Simulation summary

- OH-terminated amorphous SiO2 (4.1 OH nm⁻²), WF6 adsorbed on a full inhibitor layer of acetic acid (bound by AcOH + OH* → C2H3O2* + H2O; 3.4 per nm²), lateral cell area: 1.45 nm²: HSE06-D3(BJ)//r2SCAN+rVV10 (remark: not checked against measurements; one patch of a glass that a learned potential made; the slab has a lower form) molecular adsorption energy (negative if bound) -0.46 eV
- clean (111) facet of Cu, bis(ethylcyclopentadienyl)ruthenium adsorbed on a full inhibitor layer of ethanol (bound by EtOH → C2H5O* + ½ H2; 4.7 per nm²), lateral cell area: 1.48 nm²: r2SCAN+rVV10 (remark: not checked against measurements) molecular adsorption energy (negative if bound) -0.58 eV
- amorphous Al2O3 with 7.2 OH per nm², MoOCl4 adsorbed on a full inhibitor layer of (dimethylamino)trimethylsilane (bound by SiMe3(NMe2) + H* → SiC3H9* + C2H7N; 2.7 per nm²), less one molecule per cell,, 1.11 nm² cell: HSE06-D3(BJ)//r2SCAN+rVV10 (remark: not checked against measurements; one patch of a glass that a learned potential made; the slab has a lower form) molecular adsorption energy (negative if bound) -1.01 eV
- OH-terminated amorphous HfO2 (6.7 OH nm⁻²), tricarbonyl(trimethylenemethane)ruthenium adsorbed on a full inhibitor layer of butanethiol (bound by BuSH + OH* → C4H9S* + H2O; 3.3 per nm²), lateral cell area: 1.19 nm²: r2SCAN+rVV10 (remark: not checked against measurements; one patch of a glass that a learned potential made) molecular adsorption energy (negative if bound) -0.70 eV
- β-Si3N4(0001) surface terminated with 6.0 OH nm⁻² and 6.0 NH nm⁻², tetrakis(dimethylamido)hafnium adsorbed, lateral cell area: 1.50 nm²: optB88-vdW//r2SCAN+rVV10 (remark: not checked against measurements; the slab has a lower form) molecular adsorption energy (negative if bound) -1.18 eV
- clean TiN(100), butylamine adsorbed, lateral cell area: 1.16 nm²: r2SCAN+rVV10 (remark: not checked against measurements) molecular adsorption energy (negative if bound) -1.34 eV
- Cu2O(100) with 5.6 bridging OH/nm² (model of native copper oxide), HfCl4 adsorbed on a full inhibitor layer of ethanol (bound by EtOH + OH* → C2H5O* + H2O; 5.6 per nm²), lateral cell area: 1.43 nm²: optB88-vdW//r2SCAN+rVV10 (remark: not checked against measurements) molecular adsorption energy (negative if bound) -0.46 eV
- bare (001) face of TiSi2 in the C54 structure (Strukturbericht notation), MoO2Cl2 adsorbed on a full inhibitor layer of acetic acid (bound by AcOH → C2H3O2* + H*; 3.2 per nm²), lateral cell area: 1.57 nm²: rev-vdW-DF2//r2SCAN+rVV10 (remark: not checked against measurements; the slab has a lower form) molecular adsorption energy (negative if bound) -1.85 eV
- OH-terminated amorphous TiO2 (4.1 OH nm⁻²), HfCl4 adsorbed on a full inhibitor layer of ethanol (bound by EtOH + OH* → C2H5O* + H2O; 4.1 per nm²), lateral cell area: 1.46 nm²: ωB97M-V//r2SCAN+rVV10 (remark: not checked against measurements; includes a rearrangement of the surface; one patch of a glass that a learned potential made) molecular adsorption energy (negative if bound) -2.01 eV
- bare Mo(110), MoO2Cl2 adsorbed on a full inhibitor layer of isopropanol (bound by iPrOH → C3H7O* + ½ H2; 3.9 per nm²), less one molecule per cell,, 1.54 nm² cell: r2SCAN+rVV10 (remark: not checked against measurements; the inhibitors move aside, over an unknown barrier) molecular adsorption energy (negative if bound) -4.54 eV
- clean (0001) facet of Ru, TiCl4 adsorbed on a full inhibitor layer of aniline (bound by aniline → C6H6N* + ½ H2; 1.9 per nm²), lateral cell area: 1.57 nm²: optB88-vdW//r2SCAN+rVV10 (remark: not checked against measurements) molecular adsorption energy (negative if bound) -2.26 eV
- amorphous Ta2O5 with 4.7 OH per nm², MoO2Cl2 adsorbed, 1.27 nm² cell: r2SCAN+rVV10 (remark: not checked against measurements; includes a surface proton's move; one patch of a glass that a learned potential made; the slab has a lower form) molecular adsorption energy (negative if bound) -1.77 eV